First-principles data

reaction Rh(Cp)* + H* → Rh* + CpH* on Rh(111)
functional: r2SCAN+rVV10//rev-vdW-DF2
remark: the same calculation in rev-vdW-DF2 missed its lab check; the path may rise further; a lower path, on which other bonds change too, may exist; only an estimate, as no saddle converged; the slab's lower magnetic state isn't used
transition-state energy relative to the separately adsorbed reactants: 1.81 eV